r2SCAN meta-GGA run on Sc3Al (Pm-3m) finished: N(EF) = 0.79 per eV per atom
r2SCAN meta-GGA run on Sr-Mg-Pd-Zn compound Sr₂MgPd₃Zn₄ (P4̄m2, No. 115) finished: N(EF) = 0.43 per eV per atom
r2SCAN meta-GGA run on La-Cu-Zn compound La₃Cu₄Zn₄ (Immm, No. 71) finished: N(EF) = 0.64 per eV per atom
r2SCAN meta-GGA run on Ca-Y-In compound CaY₅In₆ (Immm, No. 71) finished: N(EF) = 0.46 per eV per atom
r2SCAN meta-GGA run on Ce-Pd-Tl compound CePdTl (P6̄2m, No. 189) finished: N(EF) = 0.86 per eV per atom
r2SCAN meta-GGA run on ScCu3 (Pmmn) finished: N(EF) = 0.42 per eV per atom
r2SCAN meta-GGA run on Zr-Al compound Zr₂Al₃ (Fdd2, No. 43) finished: N(EF) = 0.49 per eV per atom
r2SCAN meta-GGA run on ordered Au₇Sn₀.₅Ge₀.₅ (Amm2, No. 38) finished: N(EF) = 0.27 per eV per atom
r2SCAN meta-GGA run on CrGeAsO (Pmc2₁, No. 26) finished: N(EF) = 0.34 per eV per atom
r²SCAN+rVV10 run on Gd-Fe-Bi compound Gd₆FeBi₂ (P6̄2m, No. 189) finished: N(EF) = 0.63 per eV per atom
r²SCAN+rVV10 run on BiYb₂BaNa₃Sb₂ (Amm2, No. 38) finished: N(EF) = 0.26 per eV per atom
r2SCAN meta-GGA run on La-Y-In compound LaYIn₄ (Imm2, No. 44) finished: N(EF) = 0.55 per eV per atom
r2SCAN meta-GGA run on dhcp Y (P63/mmc) finished: N(EF) = 1.33 per eV per atom
r2SCAN meta-GGA run on hafnium zirconium titanium oxide (HfZr₂TiO) (P4/mmm, No. 123) finished: N(EF) = 0.94 per eV per atom
r2SCAN meta-GGA run on tantalum niobium indium carbide (Ta₂Nb₄In₃C₃) (C2/c, No. 15) finished: N(EF) = 0.42 per eV per atom
r2SCAN meta-GGA run on gold tin silicide (Au₆Sn₂Si) (P2₁/c, No. 14) finished: N(EF) = 0.36 per eV per atom